r2SCAN with HSE06 band edges predicts that V on Ta's site in TlTaS3 [Pnma] (remark: further charges may be stable) has a (0/2+) defect level above the top of the valence band of 0.41 eV, a (0/2+) defect level below the bottom of the conduction band of 0.69 eV, a (-/0) defect level above the top of the valence band of 0.51 eV and a (-/0) defect level below the bottom of the conduction band of 0.58 eV. hybrid DFT (HSE06) gives a (100)-oriented SnMn2Sr2O8 surface [C2/m, No. 12] (Sr termination above 4 O, from the bulk band edges) an EA of 0.16 eV. hybrid DFT (HSE06) predicts that Al vacancy in zinc-blende AlAs [F-43m] (remark: v_Al can rearrange into a lower defect) has a (-/0) defect level above the top of the valence band of 0.74 eV, a (-/0) defect level below the bottom of the conduction band of 1.35 eV, a (2-/-) defect level above the top of the valence band of 1.05 eV, a (2-/-) defect level below the bottom of the conduction band of 1.04 eV, a (3-/2-) defect level above the top of the valence band of 1.38 eV and a (3-/2-) defect level below the bottom of the conduction band of 0.72 eV. r2SCAN with HSE06 band edges predicts that a nitrogen atom occupying an oxygen lattice site (NO) in InYO3 [P63cm, No. 185] (Wyck. 4b, frac. coords. 1/3 2/3 0.24) has an unpaired electron number in the q = +3 state of 2, an unpaired electron number in the q = +2 state of 1, an unpaired electron number in the q = +1 state of 0.00, an unpaired electron number in the q = 0 state of 1 and an unpaired electron number in the q = -1 state of 0.00. r2SCAN with HSE06 band edges gives interstitial bromine (Br_{i}) in MgLi2Br4 [Cmmm, No. 65] (in the growth regime where the defect forms most readily) a formation energy at the VBM for charge state +1 of 1.23 eV, a formation energy at the VBM for charge state 0 of 3.56 eV and a formation energy at the VBM for charge state -1 of 6.61 eV. r2SCAN+rVV10 gives a (010)-oriented PdS2O8 surface [C2/m, No. 12] (2 O termination above PdS2O4) a perpendicular relaxation of the outermost oxygen atoms away from the slab's central plane of 0.05 angstrom. DFT (r2SCAN) gives the Cu–Ti antisite pair in Cu2Ti [Cmcm, No. 63] (charge: 0) an energy cost of swapping two nearby atoms of 1.40 eV. r2SCAN with HSE06 band edges predicts that Te on Sb's site in La3SbO3 [C2/m] has a (0/+) defect level above the top of the valence band of 0.63 eV, a (0/+) defect level below the bottom of the conduction band of 0.67 eV, a (-/0) defect level above the top of the valence band of 0.89 eV and a (-/0) defect level below the bottom of the conduction band of 0.41 eV.